Formula & Symmetry & Functional & Energy of formation [eV/atom] \\
\hline
tetragonal Y$_8$TaV$_7$O$_{32}$ & I$\bar{4}$ & B3LYP & -3.3 \\
monoclinic BaSn$_3$S$_4$ & Cm & r²SCAN+rVV10 & -1.0 \\
ZnAlAsS & Pmn21 & DFT-r2SCAN & -0.8 \\
Heusler Ni$_2$ZrGa & - & DFT-r2SCAN & -0.5 \\
orthorhombic LiPd$_2$Bi$_2$ & Immm & DFT-r2SCAN & -0.4 \\
orthorhombic La$_4$IrTe$_3$ & Cmmm & r²SCAN+rVV10 & -1.6 \\
Pd5In2Al & Pbam & DFT-r2SCAN & -0.7 \\
tetragonal NbIr & P4/mmm & DFT-r2SCAN & -0.6 \\
monoclinic Sc$_2$RuSi$_2$ & C2/m & DFT-r2SCAN & -0.9 \\
AuCu3-type YIn3 & Pm-3m & DFT-r2SCAN & -0.5 \\
tetragonal RbAuPb$_3$ & I4mm & r²SCAN+rVV10 & -0.2 \\
orthorhombic FeNi$_5$Al$_2$ & Pbam & DFT-r2SCAN & -0.4 \\